DFT results

Ga2Al4P5As (space group P3m1) by r²SCAN+D3(BJ) => static relative permittivity 10.2
orthorhombic HfSc₂Se₄ (space group Cmmm) by PBEsol => frequency of the lowest Γ-point optical mode (negative values denote imaginary frequencies) 71.04 1/cm